When tetragonal Au₄YMg₃ (P4/mmm) is calculated with DFT-LDA (remark: doubtful: it includes the strain energy of another functional's geometry), the formation enthalpy is -0.67 eV atom⁻¹. We ran DFT (PBEsol) on trigonal cesium hexafluorohafnate (P3̄m1) and found that its computed direct gap E_g,dir is 7.422 eV. We ran r2SCAN meta-GGA on cubic AlLa₂Mg (Fm3̄m) and found that its V/N is 29.3 Å^3/atom. When monoclinic Be₂MgS₃ (Cc) is calculated with PET-OMAD-S (machine-learned potential), the V/N is 16.6 Å^3/atom. We ran r2SCAN meta-GGA on In2SSe2 (C2/m) and found that its ρ_calc is 5.447 g/cm^3, its mean NN distance is 2.640 Å, its lattice parameter along the a axis is 6.713 Å, its b lattice parameter is 11.92 Å, its unit-cell edge length c is 6.711 Å and its lattice angle β of the conventional cell is 107.6 degrees. We ran DD-r²SCANH on rhombohedral ZnCd₆S₇ (R3m) and found that its computed band gap is 2.50 eV. We ran HSE06 hybrid DFT on orthorhombic InAuCu (Imma) and found that its D(E) averaged from about 0.2 eV below to about 0.2 eV above E_F is 0.246 states/eV per atom. We ran PET-OMat-S (machine-learned potential) on orthorhombic Ga₂BaSe₄ (Cccm) and found that its V/N is 30.4 Å^3/atom. We ran rVV10 on monoclinic GaAl₅Te₆ (Cm) and found that its conduction-band effective mass is 0.20 m₀. We ran r2SCAN meta-GGA on tetragonal GaAgZn₂Sr (I4mm) (on the lattice of SrZn2InGa) and found that its c-axis resistivity–mean free path product is 15.60 10⁻¹⁶ Ω m². When monoclinic SrCaSb₂As₂ (Pm) (on the lattice of BaSrSb2As2) is calculated with LDA+U, the computed band gap is 0.00 eV. When NaYOsH6 (F-43m) is calculated with DFT (PBEsol) (remark: without LO-TO splitting), the maximum zone-center phonon frequency (no LO-TO splitting) is 1965 1/cm. We ran WC on CaMgTe2 (R-3m) and found that its directionally averaged hole effective mass (harmonic mean) is 0.325 m₀. We ran HSE06 hybrid DFT on rhombohedral ZnFeLa₂O₆ (R3̄) (at 5 GPa) and found that its maximum site-projected spin moment is 1.874 Bohr magnetons. When orthorhombic MoZr₂N (Immm) is calculated with HSE06 hybrid DFT, the computed band gap is 0.00 eV. When Ti3Co2Cu (P4/mmm) (+3% biaxial strain in the (001) plane, other dimensions held) is calculated with DFT-LDA, the magnetization M is 0.00 μB/atom. We ran HISS on orthorhombic Mo₅Si (Cmmm) and found that its D(E) averaged from about 0.4 eV below to about 0.4 eV above E_F is 0.590 states/eV per atom. When Ba2SrCaTa2O9 (P-3m1) is calculated with MACE-MPA-0+D3(BJ) (machine-learned potential), the V/N is 14.6 Å^3/atom. When Mo2IrNi (Pmmm) is calculated with TM, the D(E) averaged from about 0.2 eV below to about 0.2 eV above E_F is 0.738 states/eV per atom and the average electron speed at the Fermi level is 3.771 10⁵ m/s. We ran HSE06 hybrid DFT on tetragonal PdCo₂Sc₃ (P4/mmm) and found that its V/N is 16.9 Å^3/atom. We ran r2SCAN meta-GGA on Sr2PtAuZn2Si4 (C222) and found that its formation enthalpy is -0.57 eV atom⁻¹. We ran PBEsol+SOC on monoclinic Ag₂Ni₃Co (P2/m) (on the lattice of CoNi3Cu2) and found that its magnetization M is 0.47 μB/atom. When monoclinic InYSe₂S (Cc) is calculated with SevenNet-0 (machine-learned potential), the polycrystalline transverse sound velocity is 1.546 km s⁻¹ and the Debye temperature from elastic constants is 173.4 K. We ran PBEsol+DMFT on orthorhombic Ag₂RuW (Cmcm) and found that its computed band gap is 0.00 eV.